Calculated properties

DFT-r2SCAN gives the (010) face of Mo₆Nb₃W (P2₁/m) (d_slab = 9.0 Å) a surface energy of 2.9 J/m². DFT-PBEsol gives As₄In₅P (I4/mmm) (remark: without LO-TO splitting) a highest zone-center phonon frequency of 229 cm⁻¹. PET-MAD-S 1.6 (machine-learned potential) predicts that the (10-10) face of FrI₂K (R-3m) (d_slab = 12.0 Å) has a surface energy of 0.2 J/m². PET-OMat-S (machine-learned potential) predicts that the (100) face of AcNaPb₂S₄ (I4/mmm) (d_slab = 14.8 Å) has a surface energy of 0.3 J/m². DFT-PBEsol predicts that a (001) film of Co3PtNi2 (about 10 Å thick, with Fe for the outermost Co) (remark: doubtful) has a spin polarisation near the Fermi level of -70.47 %. DFT-r2SCAN predicts that the (100) face of CaClInO₂ (C2/m) (d_slab = 10.8 Å) has a calculated smallest direct gap of 2.577 eV. DFT-r2SCAN gives AuPt (Pmmn) an elastic Debye temperature of 179.1 K. DFT-HSE06 predicts that the (010) face of CdMg₂S₄Zn (Cm) (d_slab = 9.9 Å) has an ionization potential of 6.9 eV. DFT-PBEsol predicts that the (100) surface of ScTi2PtN (I4/mcm) (11.4 Å film) has a surface energy of 2.2 J/m². DFT-PBEsol gives a neutral La vacancy (next to 10 Pt and 8 Zn) in La2Pt5Zn5 (Pmmm) (24-atom cell) a density of states within about 0.4 eV of the Fermi level of 0.426 states/eV per atom. DFT-HSE06 gives LaPtPdGa2 (P4/nmm) a density of states within about 0.2 eV of the Fermi level of 0.570 states/eV per atom. DFT (LDA) predicts that chlorine-site bromine (BrCl) (next to 1 Na and 1 Sc) in Cl₆In₂NaSc (R3) (1 in every 18 substituted) (remark: doubtful: it includes the strain energy of another functional's geometry) has a substitution energy of 0.3 eV. DFT-r2SCAN predicts that the (010) face of AlCa₂Si (Amm2) (d_slab = 19.9 Å) has a mean distance to the nearest neighbour of 2.822 Å, a distance between the film's outermost nuclei of 18.13 Å and a shortest distance between two atoms of 2.457 Å. DFT-HSE06 gives a neutral iridium monovacancy (VIr) (site 1 of 3) in AuIr₅Zn₆ (Immm) (24-atom supercell) a density of states within about 0.4 eV of the Fermi level of 0.313 states/eV per atom. PET-OMAD-S (machine-learned potential) predicts that a neutral Nb vacancy (site 1 of 5) in Nb14ZnSn (P4/mmm) (32-atom cell, from the pure elements) has a formation energy of 2.2 eV. DFT-HSE06 predicts that phosphorus-site chlorine (ClP) (8-fold site) in monoclinic tungsten diphosphide (12.5% Cl doping) has a density of states within about 0.4 eV of the Fermi level of 0.178 states/eV per atom. r2SCAN+rVV10+SOC gives WSTe (R3m) a mean electron effective mass of 0.59 electron masses. PBEsol+SOC gives Rb2MgMnF6 (P4/mmm) (remark: not the ground state) a largest spin moment on one atom of 4.554 μB and a largest orbital moment on one atom, in size of 0.000 μB. HSEsol gives the (11-20) face of BiBr₆HgRb (P312) (d_slab = 3.7 Å) a calculated smallest direct gap of 3.701 eV. r2SCAN+rVV10+SOC predicts that Au₃La₄Pb (Pmm2) has a calculated band gap of 0.0 eV. N12-SX gives the (11-20) face of IrKSe₂ (R-3m) (d_slab = 7.7 Å) an electron affinity of 2.6 eV. DFT-PBEsol gives the (110) face of AsCuGa₂Se₂ (Cmc2₁) (d_slab = 11.9 Å) an electron affinity of 4.1 eV. DFT (LDA) gives Cd₂GeP₄Si (I-4) a volume of 21 Å³ per atom. TPSS gives molybdenum-site lanthanum (LaMo) in Ir₃Mo (P6₃/mmc) (1 in every 6 substituted) a density of states within about 0.4 eV of the Fermi level of 0.594 states/eV per atom. TASK gives the (100) face of HfNTa (P4/nmm) (d_slab = 8.2 Å) a density of states within about 0.2 eV of the Fermi level of 0.484 states/eV per atom. DFT-PBEsol gives the (101) face of Pt₅WZn₄ (P4/mmm) (d_slab = 8.3 Å) a work function of 5.1 eV. TM predicts that the (100) surface of Mg2CdZnSe4 (I-42m) (14.8 Å film) (remark: doubtful: it includes the strain energy of another functional's geometry) has a surface energy of 1.1 J/m². DFT-r2SCAN predicts that a neutral iron self-interstitial (Feᵢ) in Fe₉O₁₀ (P-1) (38-atom supercell) (remark: not the ground state; doubtful: the result may have an error that comes from the set-up or the analysis) has a largest shift of a host atom of 2.683 Å. HSEsol predicts that a freestanding sheet of GeO₆Pd₂ (C2/m) (2-layer slab) has an electron affinity of 6.3 eV. DFT-r2SCAN predicts that oxygen-site nitrogen (NO) in Fr₂NiO₂ (I4/mmm) (1 in every 10 substituted) has a lattice constant a of 4.496 Å, a lattice constant c of 13.89 Å, a mean distance from the doped site to its nearest neighbour of 1.630 Å and a change in volume per atom of 0.464 %. DFT-r2SCAN gives MgPd3Au3 (P63/m) a lattice constant a of 7.469 Å and a lattice constant c of 4.716 Å. rev-vdW-DF2 gives the (100) surface of Li2TlAsS4 (I-42m) (16.5 Å film) (remark: doubtful: it includes the strain energy of another functional's geometry) a surface energy of 0.4 J/m².